- Sr3CaS3O (P4/mmm): rSCAN (remark: doubtful: the cell and its end members may not have kept one structure) ΔE$_{mix}$ vs. Pm$\bar{3}$m Sr$_3$CaO$_4$ and Pm$\bar{3}$m Sr$_3$CaS$_4$ 176.6 meV/atom